First-principles data

According to HSE06 hybrid DFT, Pt replacing Sc (Pt_Sc) in ScAl7N8 in Cm (an ordered alloy) has a lowest stable charge of -3 e. At the r2SCAN meta-GGA level, aluminum and fluorine co-doped monoclinic Hf0.5Zr0.5O2 (P21/c) with cation-site and anion-site dopant fractions of 6.25% and 3.12% respectively (stress-free, one quasi-random Hf15Zr15Al2O62F2 cell) (remark: not checked against measurements) shows an energy relative to the polar Pca21 phase of -53.4 meV per formula unit. At the rev-vdW-DF2//r²SCAN+rVV10 level, the reaction Si2H5* → SiH2* + SiH3* (decomposition of an adsorbed fragment; the group's SiH3 moves to a surface Ge atom that is three or more bonds from its site, and its Si atom bonds to a surface Ge atom that is two bonds from its site) at the two atoms of one dimer (Ge-Si2H5 and Ge-H) on otherwise clean Ge(001)-2×1 (2.56 nm² cell) (remark: r2SCAN+rVV10 missed its lab check on barriers; a higher saddle may lie on the way; a lower path may exist; a state with two lone dangling bonds may have a lower, spin-polarized form; other bonds change too; the reference surface relaxed to a lower form) shows an activation barrier of 1.98 eV and a reverse barrier of 1.52 eV. According to harmonic transition-state theory on r²SCAN+rVV10//rev-vdW-DF2, AlCl3(ads) → AlCl2(ads) + Cl(ads) on the Rh(100) surface (remark: the same calculation in rev-vdW-DF2 missed its lab check on barriers; it probably has a faster way to split) has a log10 of the forward rate constant in s⁻¹ (200 °C) of 11.7, a log10 of the forward rate constant in s⁻¹ (300 °C) of 11.9, a log10 of the forward rate constant in s⁻¹ (400 °C) of 12.1, a log10 of the backward rate constant in s⁻¹ (300 °C, per site at unit coverages) of 7.0 and a log10 of the reaction probability per collision from the gas (300 °C) of 0.0. According to r2SCAN meta-GGA, (111) cleavage through a layer of substitutional Mn on Ir sites in iridium in Fm-3m (3.91 Mn per nm² or 1 per 4 primitive cells of the plane, neutral cell, cut between atomic planes 2.22 Å apart, with Mn in the crystal before cleaving) has a Bader charge of Mn of 1.04 e, a shortest Mn-Ir distance of 2.716 Å, a magnetic moment of Mn of 3.53 μB and an expansion normal to the sheet of 0.01 Å. According to r²SCAN+rVV10 on rescaled r²SCAN geometries, the S–vacancy complex in tantalum in Im-3m (remark: not checked against measurements) has a log10 of the vacancies per host atom needed to trap half of the S (100 °C) of -37.4, a log10 of the vacancies per host atom needed to trap half of the S (400 °C) of -21.3 and a log10 of the vacancies per host atom needed to trap half of the S (800 °C) of -13.8. According to r²SCAN with semicore states, an O atom (bonded to 2 Ga and 2 Zn at 1.88 to 2.23 Å) in amorphous indium gallium zinc oxide with an atomic ratio of In:Ga:Zn = 1:2:1 (defect-free, quenched sample 6) (remark: such values missed their lab check; a learned potential made the glass) has a quadrupole coupling C_Q of ¹⁷O of 3.91 MHz. At the HSE06 hybrid DFT level, an N dangling bond (backed by three Ga) with S in place of the N near the interface of Si3N4 on the polar faces of GaN (1.0 Å into the GaN from interface 2, the N face, (000-1), of GaN against Si3N4) (remark: one site in one model; the defect moves or rebonds away from this site; not checked against measurements) shows a passivation reaction energy (negative if exothermic) exchanging atoms with orthorhombic S8 and N2 molecules (Fermi level at mid-gap of GaN) of -0.57 eV. At the r2SCAN meta-GGA level, B on Ge's site next to a vacancy of Ge in zinc-blende SiGe in F-43m (an ordered alloy, net spin 1 μB at charge 0 and 0 μB at charge -1) (remark: the same atoms are lower as another defect; the spin is unsure) shows a mass-weighted displacement ΔQ between the charge states (0/-1) of 4.17 amu^½ Å and a largest displacement of an atom between the charge states (0/-1) of 0.40 Å. At the r2SCAN meta-GGA level, the oxygen-vacancy–hydrogen complex near the interface of a-SiO2-capped β-Ga2O3(-201) (1.0 Å into the β-Ga2O3 from interface 1) (remark: one site in one model; the passivant doesn't stay bonded at the defect; an unsure charge correction; its depth differs with its charge; not checked against measurements) shows a binding energy (positive if bound) relative to interstitial H 5.9 Å into the amorphous SiO2 (Fermi level at the VBM of β-Ga2O3) of 0.51 eV and a binding energy (positive if bound) relative to interstitial H 5.9 Å into the amorphous SiO2 (Fermi level at mid-gap of β-Ga2O3) of 0.51 eV. According to PBEsol ΔSCF on HSE06 geometries, a Si atom (bonded to 3 O at 1.64 to 1.66 Å and 1 Si at 2.48 Å; 1.3 Å from the defect's centre; 4.2 Å into the amorphous Si4O5N2 from the interface) at an O vacancy (charge 0; 4.2 Å into the amorphous Si4O5N2 from the interface) in a stack of Si4O5N2 on (001)-oriented Si (remark: atoms' shifts narrowly missed their lab check; one small model of the interface; the frozen core made Si's shifts 12% too large in test molecules) has a core-level Si 2p binding-energy shift (relative to the same atom without the defect) of -0.56 eV, an initial-state part of the Si 2p shift (relative to the same atom without the defect) of 0.02 eV and a final-state (screening) part of the Si 2p shift (relative to the same atom without the defect) of -0.58 eV. At the DD-RSH-CAM level, an interstitial Ag atom (Ag_i) in HZO in P-1 (an ordered alloy) (remark: a further charge may be stable; a lower state may be missing; the carriers may be the host's own; this method missed its lab check) shows a highest stable charge of 3 e and a lowest stable charge of -1 e. According to ωB97M-V//r²SCAN+rVV10 with a CCSD(T) cluster correction, the etch step (*O)2SiF2 + HF(g) + H2O(g) → (*O)SiF3 + *OH + H2O(g) (HF breaking the Si-O back bond, with H2O as the proton's relay) on SiO2(0001) (α-quartz) with a surface hydroxyl density of 9.7 nm⁻² in the form of geminal silanols (1.44 nm² cell) (remark: r2SCAN+rVV10 missed its lab check on barriers; a higher saddle may lie on the way; a lower path may exist; the saddle covers only a later part of the step) has a transition-state energy (relative to the separated reactants) of 0.16 eV. At the PBEsol on r²SCAN geometries level, Mn migration by the interstitial mechanism in Ta2AlC in P63/mmc shows a magnetic moment of Mn (at the transition state) of 2.07 μB. At the GGA-PBEsol level, the band of the Hf-O stretch of O bonded to Hf and Mo (mixed with the antisymmetric Hf-N stretch of NH bonded to two Hf and Mo; the higher in wavenumber of 2 such; one mode per cell) at the reacting site after the step N-H* + MoO2Cl2 → N-MoO2Cl* + HCl on amine-functionalized monoclinic HfO2(001) (3.8 bridging NH2 per nm², 3.8 bridging OH per nm²) (1.1 nm² cell) (remark: such values missed their lab check in r2SCAN+rVV10; the product may have lower forms; less sure, as it couples to atoms that were held) shows a harmonic wavenumber of 445 cm-1. At the r2SCAN meta-GGA level, BP (F-43m) with Sn on 3.12% of the B sites (1.3×10²¹ cm⁻³) (periodic array of neutral dopants, at the undoped r2SCAN lattice, no spin-orbit coupling) (remark: not checked against measurements) shows a Fermi level above the conduction band edge of 0.277 eV. At the PBEsol ΔSCF on r²SCAN+rVV10 geometries level, an F atom (bonded to 2 Ga of the surface) of reacted SiF4 (split into F3Si (on Ga and O) and F (on Ga)) on clean β-Ga2O3(010) surface (coverage 0.73 per nm²) (remark: its lab check passed, but had no case like this; the surface is metastable, as it has a lower form; other products may be lower) shows a core-level F 1s binding energy (from the vacuum level of the adsorbate-free surface, calibrated to one measured line) of 691.38 eV. At the HSE06 hybrid DFT level, an As dangling bond (backed by one As, one Ga and one In) with Se in place of the As near the interface of Al2O3 on As-terminated In0.5Ga0.5As(001) (0.9 Å into the In0.5Ga0.5As from interface 1, the upper As-terminated (001) face of In0.5Ga0.5As against Al2O3) (remark: one site in one model) shows a net spin moment (charge state 0) of 0.00 μB, a length of the Se atom's shortest bond, to As (charge state 0) of 2.518 Å and an intrinsic atomic orbital (IAO) charge of the Se atom (charge state 0) of -0.15 e. According to one-shot HSE06 on r²SCAN+rVV10 orbitals and geometries, a free-standing (10-10) film of 4 cation layers cut from hexagonal (P-3m1) La2O3 (indexed on a 3.9 × 3.9 × 6.1 Å cell, 2×1 cell, with 2 HF taken up on each face per 48 Å² cell) (remark: this method missed its lab check; sensitive to the arrangement of H; the k-mesh can miss a band edge) has an ionisation energy (from the bulk band edge, mean of both faces) of 6.71 eV. According to r2SCAN meta-GGA, an O atom (bonded to 1 In, 1 Ga and 2 Zn; 2.54 Å from the defect) at interstitial H (charge -1; as a hydroxyl; nearest metals Zn at 2.4 Å, In at 2.6 Å, In at 2.7 Å, Ga at 2.9 Å and Zn at 2.9 Å) in amorphous In-Ga-Zn oxide (In:Ga:Zn = 1:1:2) (remark: such values missed their lab check; a learned potential made the glass; it may ionize in a larger cell; metals trap two of the electrons, and in HSE06 such forms are almost never as stable as charge +1; includes a lasting rearrangement of the glass) has a quadrupole coupling C_Q of ¹⁷O of 2.57 MHz and a field-gradient asymmetry η of 0.78. According to r²SCAN+rVV10, Bi 5-mer on clean Si(100) reconstructed p(2×2) with buckled dimers (unreacted with the surface) (remark: this method missed its lab check) has an energy of the heaped or upright form less the flat-lying form of 0.88 eV. According to harmonic transition-state theory on r²SCAN+rVV10//rev-vdW-DF2, the reaction Ru(acac)2(CO)2* → Ru(acac)(CO)2* + acac* on Ru(0001) precovered with 23.9 B per nm² (1.59 nm² cell, acac: acetylacetonate) (remark: the same calculation in rev-vdW-DF2 missed its lab check on clean surfaces' barriers; the surface itself rearranges; the search may have missed a lower arrangement of the layer; only an estimate, as no saddle converged; may be too fast, as any rise to the separated fragments isn't counted) has a log10 of the forward rate constant in s⁻¹ (200 °C) of -8.4, a log10 of the forward rate constant in s⁻¹ (300 °C) of -4.7, a log10 of the forward rate constant in s⁻¹ (400 °C) of -2.2 and a log10 of the reaction probability per collision from the gas (300 °C) of -8.1. At the CCSD(T)//ωB97X-D3(BJ) level, the gas-phase dissociative ionization e⁻ + HfCl2(NEtMe) → HfCl2⁺ + NEtMe + 2 e⁻ (remark: not checked against measurements) shows a thermochemical threshold energy at 0 K of 11.70 eV. According to HISS, Mg replacing In complexed with an In vacancy (Mg_In–V_In) in bixbyite indium oxide (on the In site with 6 O neighbours at a mean 2.18 Å and the In site with 6 O neighbours at a mean 2.19 Å, net spin 2 μB at charge 0 and 1 μB at charge -1) (remark: such values missed their lab check) has a relaxation energy (charge 0, from the geometry of charge -1) of 1.55 eV and a relaxation energy (charge -1, from the geometry of charge 0) of 2.03 eV.